First-principles data

Task: estimate the DFT (r2SCAN) result for Cl diffusion along the coincidence interface of Cu(111) with C-terminated 3C-SiC(-1-1-1) (matched at 13:9 surface cells, rotated by 13.9°, SiC strained by -1.4% and -1.4%) (remark: this method missed its lab check; an idealized interface).
Answer: substitutional chlorine energy relative to the most stable chlorine state there 0.20 eV and relative stability of the Cl_Cu–V_Cu pair (energy above the most stable Cl state there) 0.00 eV

Q: What does DFT (r2SCAN) give for Cl diffusion along the coincidence interface of Mo(110) with Si-terminated 3C-SiC(111) (matched at 6:5 surface cells, rotated by 19.5°, SiC strained by 2.3% and 0.2%) (remark: this method missed its lab check; an idealized interface)?
A: The substitutional chlorine energy relative to the most stable chlorine state there is 0.00 eV, the relative stability of the Cl_Mo–V_Mo pair (energy above the most stable Cl state there) is 0.53 eV and the interstitial or interstitialcy Cl defect energy, with the most stable Cl state there as zero is 0.87 eV.

Task: estimate the RPBE result for Cl diffusion along the Σ7 (321)[-111] symmetric tilt grain boundary in fcc Ir (remark: the same calculation in r2SCAN missed its lab check).
Answer: substitutional chlorine energy relative to the most stable chlorine state there 0.02 eV and relative stability of the Cl_Ir–V_Ir pair (energy above the most stable Cl state there) 0.00 eV

Q: What does DFT (r2SCAN) give for Cl diffusion along the Σ5 (210)[001] symmetric tilt grain boundary in fcc Rh (remark: this method missed its lab check)?
A: The substitutional chlorine energy relative to the most stable chlorine state there is 0.00 eV, the relative stability of the Cl_Rh–V_Rh pair (energy above the most stable Cl state there) is 0.30 eV and the interstitial or interstitialcy Cl defect energy, with the most stable Cl state there as zero is 0.58 eV.

Q: What does RPBE give for chlorine diffusing through bulk ruthenium (remark: the same calculation in r2SCAN missed its lab check)?
A: The substitutional chlorine energy relative to the most stable chlorine state there is 0.00 eV, the relative stability of the Cl_Ru–V_Ru pair (energy above the most stable Cl state there) is 1.21 eV and the interstitial or interstitialcy Cl defect energy, with the most stable Cl state there as zero is 3.00 eV.